First-principles data

DFT (PBEsol) predicts that a (100)-oriented surface of MnNiCu2 (space group I-4m2) (5.4 Å slab) (remark: doubtful) has a D(E) averaged from about 0.2 eV below to about 0.2 eV above EF of 0.605 states/eV per atom and a spin polarization near EF of -33.01 %.
HSE06 hybrid DFT gives Ba3Ga2Si4 (space group C2/m) a D(E) averaged from about 0.2 eV below to about 0.2 eV above EF of 0.363 states/eV per atom.
HSE06+D3(BJ) predicts that a two-dimensional crystal of TiV2Se6 (space group C2/m) (1 layer thick) (remark: doubtful: the cells may be in different spin or electronic states, so their differences needn't come from the stated change) has a D(E) averaged from about 0.2 eV below to about 0.2 eV above EF of 0.143 states/eV per atom, a spin polarization near EF of 29.36 % and a largest local spin magnetic moment μ_spin of 1.681 Bohr magnetons.
DFT (PBEsol) gives a (110)-oriented surface of Fe2NiAs (space group I-4) (12.9 Å slab) a D(E) averaged from about 0.2 eV below to about 0.2 eV above EF of 0.893 states/eV per atom, a spin polarization near EF of -41.67 % and a largest local spin magnetic moment μ_spin of 2.597 Bohr magnetons.